Calculated properties

When cubic NaSbO$_3$ in #227 is calculated with DFT (r2SCAN), the mean Bader basin volume V$_{Bader}$ of Na is 9.9 Å³, the mean Bader basin volume V$_{Bader}$ of Sb is 8.8 Å³ and the mean Bader basin volume V$_{Bader}$ of O is 15.5 Å³. When TaO$_2$ in #88 is calculated with DFT (r2SCAN), the mean Bader basin volume V$_{Bader}$ of Ta is 10.3 Å³ and the mean Bader basin volume V$_{Bader}$ of O is 12.4 Å³. When W$_2$FeRh$_9$ in #123 is calculated with DFT (r2SCAN), the mean Bader basin volume V$_{Bader}$ of W is 12.9 Å³, the mean Bader basin volume V$_{Bader}$ of Fe is 10.4 Å³ and the mean Bader basin volume V$_{Bader}$ of Rh is 14.5 Å³. When MnPt9Sb2 in P4/mmm is calculated with DFT (r2SCAN), the mean Bader basin volume V$_{Bader}$ of Mn is 9.9 Å³, the mean Bader basin volume V$_{Bader}$ of Pt is 17.0 Å³ and the mean Bader basin volume V$_{Bader}$ of Sb is 14.9 Å³.